We ran Boltzmann equation in PET-MAD, on a structure that the potential relaxed and DFT didn't on MgAg2SiTe4 in I-42m, #121 (temperature: 300) and found that its mean lattice thermal conductivity at 300 K by the Boltzmann equation in a learned potential is 1.81 W/(m K), its lattice thermal conductivity in its best direction at 300 K by the Boltzmann equation in a learned potential is 1.93 W/(m K), its lattice thermal conductivity in its worst direction at 300 K by the Boltzmann equation in a learned potential is 1.57 W/(m K), its ratio of the best direction's lattice thermal conductivity to the worst's at 300 K by the Boltzmann equation in a learned potential is 1.22, its mean lattice thermal conductivity with one isotope of each element at 300 K by the Boltzmann equation in a learned potential is 1.84 W/(m K) and its mean width of the phonons, as a share of their frequency, at 300 K by the Boltzmann equation in a learned potential is 2.41 %.
When TiPt2O6 in P321, #150 (temperature: 300) is calculated with Boltzmann equation in PET-MAD, on a structure that the potential relaxed and DFT didn't, the mean lattice thermal conductivity at 300 K by the Boltzmann equation in a learned potential is 28.88 W/(m K), the lattice thermal conductivity in its best direction at 300 K by the Boltzmann equation in a learned potential is 34.78 W/(m K), the lattice thermal conductivity in its worst direction at 300 K by the Boltzmann equation in a learned potential is 25.93 W/(m K), the ratio of the best direction's lattice thermal conductivity to the worst's at 300 K by the Boltzmann equation in a learned potential is 1.34, the mean lattice thermal conductivity with one isotope of each element at 300 K by the Boltzmann equation in a learned potential is 29.49 W/(m K) and the mean width of the phonons, as a share of their frequency, at 300 K by the Boltzmann equation in a learned potential is 0.63 %.
When InCdPS in P3m1, #156 (temperature: 300) is calculated with Boltzmann equation in PET-MAD, on a structure that the potential relaxed and DFT didn't, the mean lattice thermal conductivity at 300 K by the Boltzmann equation in a learned potential is 18.00 W/(m K), the lattice thermal conductivity in its best direction at 300 K by the Boltzmann equation in a learned potential is 18.12 W/(m K), the lattice thermal conductivity in its worst direction at 300 K by the Boltzmann equation in a learned potential is 17.74 W/(m K), the ratio of the best direction's lattice thermal conductivity to the worst's at 300 K by the Boltzmann equation in a learned potential is 1.02, the mean lattice thermal conductivity with one isotope of each element at 300 K by the Boltzmann equation in a learned potential is 18.55 W/(m K) and the mean width of the phonons, as a share of their frequency, at 300 K by the Boltzmann equation in a learned potential is 0.69 %.
When CuPtO2 in Pmmm (temperature: 300) is calculated with Boltzmann equation in PET-MAD, on a structure that the potential relaxed and DFT didn't, the mean lattice thermal conductivity at 300 K by the Boltzmann equation in a learned potential is 39.02 W/(m K), the lattice thermal conductivity in its best direction at 300 K by the Boltzmann equation in a learned potential is 67.68 W/(m K), the lattice thermal conductivity in its worst direction at 300 K by the Boltzmann equation in a learned potential is 23.09 W/(m K), the ratio of the best direction's lattice thermal conductivity to the worst's at 300 K by the Boltzmann equation in a learned potential is 2.93, the mean lattice thermal conductivity with one isotope of each element at 300 K by the Boltzmann equation in a learned potential is 40.45 W/(m K) and the mean width of the phonons, as a share of their frequency, at 300 K by the Boltzmann equation in a learned potential is 0.93 %.
When AlCaLiSb2 in P3m1, #156 (temperature: 300, grain: 50) is calculated with Boltzmann equation in PET-MAD, on a structure that the potential relaxed and DFT didn't, the mean lattice thermal conductivity at 300 K by the Boltzmann equation in a learned potential is 5.65 W/(m K), the lattice thermal conductivity in its best direction at 300 K by the Boltzmann equation in a learned potential is 6.34 W/(m K), the lattice thermal conductivity in its worst direction at 300 K by the Boltzmann equation in a learned potential is 4.27 W/(m K), the ratio of the best direction's lattice thermal conductivity to the worst's at 300 K by the Boltzmann equation in a learned potential is 1.48, the mean lattice thermal conductivity with one isotope of each element at 300 K by the Boltzmann equation in a learned potential is 5.75 W/(m K) and the mean width of the phonons, as a share of their frequency, at 300 K by the Boltzmann equation in a learned potential is 1.06 %.
When ZnAlRhO4 in Imma (temperature: 300) is calculated with Boltzmann equation in PET-MAD, on a structure that the potential relaxed and DFT didn't, the mean lattice thermal conductivity at 300 K by the Boltzmann equation in a learned potential is 34.80 W/(m K), the lattice thermal conductivity in its best direction at 300 K by the Boltzmann equation in a learned potential is 36.54 W/(m K), the lattice thermal conductivity in its worst direction at 300 K by the Boltzmann equation in a learned potential is 31.94 W/(m K), the ratio of the best direction's lattice thermal conductivity to the worst's at 300 K by the Boltzmann equation in a learned potential is 1.14, the mean lattice thermal conductivity with one isotope of each element at 300 K by the Boltzmann equation in a learned potential is 35.67 W/(m K) and the mean width of the phonons, as a share of their frequency, at 300 K by the Boltzmann equation in a learned potential is 0.83 %.
We ran Boltzmann equation in PET-MAD, on a structure that the potential relaxed and DFT didn't on Ge5Te6 in Cc, #9 (temperature: 300) and found that its mean lattice thermal conductivity at 300 K by the Boltzmann equation in a learned potential is 0.24 W/(m K), its lattice thermal conductivity in its best direction at 300 K by the Boltzmann equation in a learned potential is 0.27 W/(m K), its lattice thermal conductivity in its worst direction at 300 K by the Boltzmann equation in a learned potential is 0.20 W/(m K), its ratio of the best direction's lattice thermal conductivity to the worst's at 300 K by the Boltzmann equation in a learned potential is 1.33, its mean lattice thermal conductivity with one isotope of each element at 300 K by the Boltzmann equation in a learned potential is 0.24 W/(m K) and its mean width of the phonons, as a share of their frequency, at 300 K by the Boltzmann equation in a learned potential is 5.02 %.
We ran Boltzmann equation in PET-MAD, on a structure that the potential relaxed and DFT didn't on CaTiB2O6 in R-3 (temperature: 300) and found that its mean lattice thermal conductivity at 300 K by the Boltzmann equation in a learned potential is 8.59 W/(m K), its lattice thermal conductivity in its best direction at 300 K by the Boltzmann equation in a learned potential is 9.71 W/(m K), its lattice thermal conductivity in its worst direction at 300 K by the Boltzmann equation in a learned potential is 6.36 W/(m K), its ratio of the best direction's lattice thermal conductivity to the worst's at 300 K by the Boltzmann equation in a learned potential is 1.53, its mean lattice thermal conductivity with one isotope of each element at 300 K by the Boltzmann equation in a learned potential is 8.72 W/(m K) and its mean width of the phonons, as a share of their frequency, at 300 K by the Boltzmann equation in a learned potential is 1.54 %.
We ran Boltzmann equation in PET-MAD, on a structure that the potential relaxed and DFT didn't on AuSbTe in C2/c, #15 (temperature: 300) and found that its mean lattice thermal conductivity at 300 K by the Boltzmann equation in a learned potential is 1.45 W/(m K), its lattice thermal conductivity in its best direction at 300 K by the Boltzmann equation in a learned potential is 2.16 W/(m K), its lattice thermal conductivity in its worst direction at 300 K by the Boltzmann equation in a learned potential is 0.65 W/(m K), its ratio of the best direction's lattice thermal conductivity to the worst's at 300 K by the Boltzmann equation in a learned potential is 3.33, its mean lattice thermal conductivity with one isotope of each element at 300 K by the Boltzmann equation in a learned potential is 1.46 W/(m K) and its mean width of the phonons, as a share of their frequency, at 300 K by the Boltzmann equation in a learned potential is 1.63 %.
We ran Boltzmann equation in PET-MAD, on a structure that the potential relaxed and DFT didn't on AlBeRbAsP in Imm2, #44 (temperature: 300) and found that its mean lattice thermal conductivity at 300 K by the Boltzmann equation in a learned potential is 3.45 W/(m K), its lattice thermal conductivity in its best direction at 300 K by the Boltzmann equation in a learned potential is 4.75 W/(m K), its lattice thermal conductivity in its worst direction at 300 K by the Boltzmann equation in a learned potential is 1.52 W/(m K), its ratio of the best direction's lattice thermal conductivity to the worst's at 300 K by the Boltzmann equation in a learned potential is 3.13, its mean lattice thermal conductivity with one isotope of each element at 300 K by the Boltzmann equation in a learned potential is 3.46 W/(m K) and its mean width of the phonons, as a share of their frequency, at 300 K by the Boltzmann equation in a learned potential is 2.49 %.
When CoNi2KO6 in Cmcm, #63 (temperature: 300) is calculated with Boltzmann equation in PET-MAD, on a structure that the potential relaxed and DFT didn't, the mean lattice thermal conductivity at 300 K by the Boltzmann equation in a learned potential is 31.78 W/(m K), the lattice thermal conductivity in its best direction at 300 K by the Boltzmann equation in a learned potential is 48.84 W/(m K), the lattice thermal conductivity in its worst direction at 300 K by the Boltzmann equation in a learned potential is 2.51 W/(m K), the ratio of the best direction's lattice thermal conductivity to the worst's at 300 K by the Boltzmann equation in a learned potential is 19.50, the mean lattice thermal conductivity with one isotope of each element at 300 K by the Boltzmann equation in a learned potential is 33.38 W/(m K) and the mean width of the phonons, as a share of their frequency, at 300 K by the Boltzmann equation in a learned potential is 0.72 %.
When zinc tellurite in Pbca, #61 (temperature: 300) is calculated with Boltzmann equation in PET-OMat, on a structure that the potential relaxed and DFT didn't, the mean lattice thermal conductivity at 300 K by the Boltzmann equation in a learned potential is 1.01 W/(m K), the lattice thermal conductivity in its best direction at 300 K by the Boltzmann equation in a learned potential is 1.18 W/(m K), the lattice thermal conductivity in its worst direction at 300 K by the Boltzmann equation in a learned potential is 0.76 W/(m K), the ratio of the best direction's lattice thermal conductivity to the worst's at 300 K by the Boltzmann equation in a learned potential is 1.55, the mean lattice thermal conductivity with one isotope of each element at 300 K by the Boltzmann equation in a learned potential is 1.01 W/(m K) and the mean width of the phonons, as a share of their frequency, at 300 K by the Boltzmann equation in a learned potential is 5.81 %.
We ran Boltzmann equation in PET-MAD, on a structure that the potential relaxed and DFT didn't on Al3AsSe2S in Cm, #8 (temperature: 300) and found that its mean lattice thermal conductivity at 300 K by the Boltzmann equation in a learned potential is 14.59 W/(m K), its lattice thermal conductivity in its best direction at 300 K by the Boltzmann equation in a learned potential is 20.11 W/(m K), its lattice thermal conductivity in its worst direction at 300 K by the Boltzmann equation in a learned potential is 9.31 W/(m K), its ratio of the best direction's lattice thermal conductivity to the worst's at 300 K by the Boltzmann equation in a learned potential is 2.16, its mean lattice thermal conductivity with one isotope of each element at 300 K by the Boltzmann equation in a learned potential is 15.19 W/(m K) and its mean width of the phonons, as a share of their frequency, at 300 K by the Boltzmann equation in a learned potential is 0.65 %.
When Fe2WTiNaAsTe2 in P3m1, #156 (temperature: 300) is calculated with Boltzmann equation in PET-MAD, on a structure that the potential relaxed and DFT didn't, the mean lattice thermal conductivity at 300 K by the Boltzmann equation in a learned potential is 4.38 W/(m K), the lattice thermal conductivity in its best direction at 300 K by the Boltzmann equation in a learned potential is 6.11 W/(m K), the lattice thermal conductivity in its worst direction at 300 K by the Boltzmann equation in a learned potential is 0.90 W/(m K), the ratio of the best direction's lattice thermal conductivity to the worst's at 300 K by the Boltzmann equation in a learned potential is 6.77, the mean lattice thermal conductivity with one isotope of each element at 300 K by the Boltzmann equation in a learned potential is 4.46 W/(m K) and the mean width of the phonons, as a share of their frequency, at 300 K by the Boltzmann equation in a learned potential is 1.21 %.
When chalcopyrite magnesium silicon nitride (temperature: 300) is calculated with Boltzmann equation in PET-MAD, on a structure that the potential relaxed and DFT didn't, the mean lattice thermal conductivity at 300 K by the Boltzmann equation in a learned potential is 54.91 W/(m K), the lattice thermal conductivity in its best direction at 300 K by the Boltzmann equation in a learned potential is 56.60 W/(m K), the lattice thermal conductivity in its worst direction at 300 K by the Boltzmann equation in a learned potential is 51.54 W/(m K), the ratio of the best direction's lattice thermal conductivity to the worst's at 300 K by the Boltzmann equation in a learned potential is 1.10, the mean lattice thermal conductivity with one isotope of each element at 300 K by the Boltzmann equation in a learned potential is 58.48 W/(m K) and the mean width of the phonons, as a share of their frequency, at 300 K by the Boltzmann equation in a learned potential is 0.39 %. Experimentally, MgSiN2 (Pna21) has a thermal conductivity of 23 W/(m K) (ceramic, 300 K).
When TaZn2N3 in Cmc2_1, #36 (temperature: 300) is calculated with Boltzmann equation in PET-MAD, on a structure that the potential relaxed and DFT didn't, the mean lattice thermal conductivity at 300 K by the Boltzmann equation in a learned potential is 27.75 W/(m K), the lattice thermal conductivity in its best direction at 300 K by the Boltzmann equation in a learned potential is 30.18 W/(m K), the lattice thermal conductivity in its worst direction at 300 K by the Boltzmann equation in a learned potential is 25.06 W/(m K), the ratio of the best direction's lattice thermal conductivity to the worst's at 300 K by the Boltzmann equation in a learned potential is 1.20, the mean lattice thermal conductivity with one isotope of each element at 300 K by the Boltzmann equation in a learned potential is 29.31 W/(m K) and the mean width of the phonons, as a share of their frequency, at 300 K by the Boltzmann equation in a learned potential is 0.74 %.
When copper(II) tungstate in P-1, #2 (temperature: 300) is calculated with Boltzmann equation in PET-OMat, on a structure that the potential relaxed and DFT didn't, the mean lattice thermal conductivity at 300 K by the Boltzmann equation in a learned potential is 6.56 W/(m K), the lattice thermal conductivity in its best direction at 300 K by the Boltzmann equation in a learned potential is 9.99 W/(m K), the lattice thermal conductivity in its worst direction at 300 K by the Boltzmann equation in a learned potential is 2.70 W/(m K), the ratio of the best direction's lattice thermal conductivity to the worst's at 300 K by the Boltzmann equation in a learned potential is 3.69, the mean lattice thermal conductivity with one isotope of each element at 300 K by the Boltzmann equation in a learned potential is 6.60 W/(m K) and the mean width of the phonons, as a share of their frequency, at 300 K by the Boltzmann equation in a learned potential is 1.62 %.
When Mo2ZnF8 in P-1, #2 (temperature: 300) is calculated with Boltzmann equation in PET-OMat, on a structure that the potential relaxed and DFT didn't, the mean lattice thermal conductivity at 300 K by the Boltzmann equation in a learned potential is 2.08 W/(m K), the lattice thermal conductivity in its best direction at 300 K by the Boltzmann equation in a learned potential is 2.88 W/(m K), the lattice thermal conductivity in its worst direction at 300 K by the Boltzmann equation in a learned potential is 1.15 W/(m K), the ratio of the best direction's lattice thermal conductivity to the worst's at 300 K by the Boltzmann equation in a learned potential is 2.50, the mean lattice thermal conductivity with one isotope of each element at 300 K by the Boltzmann equation in a learned potential is 2.09 W/(m K) and the mean width of the phonons, as a share of their frequency, at 300 K by the Boltzmann equation in a learned potential is 5.04 %.
We ran Boltzmann equation in PET-MAD, on a structure that the potential relaxed and DFT didn't on RhCo3Mg6Cu13Sb3O26 in R3, #146 (temperature: 300, grain: 50) and found that its mean lattice thermal conductivity at 300 K by the Boltzmann equation in a learned potential is 11.36 W/(m K), its lattice thermal conductivity in its best direction at 300 K by the Boltzmann equation in a learned potential is 15.01 W/(m K), its lattice thermal conductivity in its worst direction at 300 K by the Boltzmann equation in a learned potential is 9.53 W/(m K), its ratio of the best direction's lattice thermal conductivity to the worst's at 300 K by the Boltzmann equation in a learned potential is 1.57, its mean lattice thermal conductivity with one isotope of each element at 300 K by the Boltzmann equation in a learned potential is 11.57 W/(m K) and its mean width of the phonons, as a share of their frequency, at 300 K by the Boltzmann equation in a learned potential is 1.11 %.
We ran Boltzmann equation in PET-MAD, on a structure that the potential relaxed and DFT didn't on anatase-type stannic oxide in I4_1/amd, #141 (temperature: 300) and found that its mean lattice thermal conductivity at 300 K by the Boltzmann equation in a learned potential is 23.12 W/(m K), its lattice thermal conductivity in its best direction at 300 K by the Boltzmann equation in a learned potential is 24.99 W/(m K), its lattice thermal conductivity in its worst direction at 300 K by the Boltzmann equation in a learned potential is 19.38 W/(m K), its ratio of the best direction's lattice thermal conductivity to the worst's at 300 K by the Boltzmann equation in a learned potential is 1.29, its mean lattice thermal conductivity with one isotope of each element at 300 K by the Boltzmann equation in a learned potential is 23.75 W/(m K) and its mean width of the phonons, as a share of their frequency, at 300 K by the Boltzmann equation in a learned potential is 1.04 %. When SnO2 (P42/mnm) is measured, the thermal conductivity is 30.3 W/(m K) (ceramic, 311 K, 98% SnO2, bulk density 6.62 g/cm3).
We ran Boltzmann equation in PET-MAD, on a structure that the potential relaxed and DFT didn't on Ga2KRbO4 in Pbca, #61 (temperature: 300) and found that its mean lattice thermal conductivity at 300 K by the Boltzmann equation in a learned potential is 1.61 W/(m K), its mean lattice thermal conductivity with one isotope of each element at 300 K by the Boltzmann equation in a learned potential is 1.61 W/(m K), its mean width of the phonons, as a share of their frequency, at 300 K by the Boltzmann equation in a learned potential is 3.96 %, its share of the heat-carrying phonons' scattering that is by four-phonon collisions at 300 K by the Boltzmann equation in a learned potential is 14.0 % and its free path beyond which half of the heat is carried at 300 K by the Boltzmann equation in a learned potential is 16.5 nm.
When Mg2NaK3Si2O8 in Pca2_1, #29 (temperature: 300) is calculated with Boltzmann equation in PET-MAD, on a structure that the potential relaxed and DFT didn't, the mean lattice thermal conductivity at 300 K by the Boltzmann equation in a learned potential is 1.00 W/(m K), the lattice thermal conductivity in its best direction at 300 K by the Boltzmann equation in a learned potential is 1.14 W/(m K), the lattice thermal conductivity in its worst direction at 300 K by the Boltzmann equation in a learned potential is 0.92 W/(m K), the ratio of the best direction's lattice thermal conductivity to the worst's at 300 K by the Boltzmann equation in a learned potential is 1.24, the mean lattice thermal conductivity with one isotope of each element at 300 K by the Boltzmann equation in a learned potential is 1.00 W/(m K) and the mean width of the phonons, as a share of their frequency, at 300 K by the Boltzmann equation in a learned potential is 8.00 %.
When RbGe16Si3As3 in R3m (temperature: 300) is calculated with Boltzmann equation in PET-MAD, on a structure that the potential relaxed and DFT didn't, the mean lattice thermal conductivity at 300 K by the Boltzmann equation in a learned potential is 6.92 W/(m K), the lattice thermal conductivity in its best direction at 300 K by the Boltzmann equation in a learned potential is 7.27 W/(m K), the lattice thermal conductivity in its worst direction at 300 K by the Boltzmann equation in a learned potential is 6.74 W/(m K), the ratio of the best direction's lattice thermal conductivity to the worst's at 300 K by the Boltzmann equation in a learned potential is 1.08, the mean lattice thermal conductivity with one isotope of each element at 300 K by the Boltzmann equation in a learned potential is 7.07 W/(m K) and the mean width of the phonons, as a share of their frequency, at 300 K by the Boltzmann equation in a learned potential is 0.66 %.
We ran Boltzmann equation in PET-MAD, on a structure that the potential relaxed and DFT didn't on bismuth(III) phosphate in P2_1/c, #14 (temperature: 300) and found that its mean lattice thermal conductivity at 300 K by the Boltzmann equation in a learned potential is 1.35 W/(m K), its lattice thermal conductivity in its best direction at 300 K by the Boltzmann equation in a learned potential is 1.54 W/(m K), its lattice thermal conductivity in its worst direction at 300 K by the Boltzmann equation in a learned potential is 1.21 W/(m K), its ratio of the best direction's lattice thermal conductivity to the worst's at 300 K by the Boltzmann equation in a learned potential is 1.27, its mean lattice thermal conductivity with one isotope of each element at 300 K by the Boltzmann equation in a learned potential is 1.35 W/(m K) and its mean width of the phonons, as a share of their frequency, at 300 K by the Boltzmann equation in a learned potential is 4.81 %.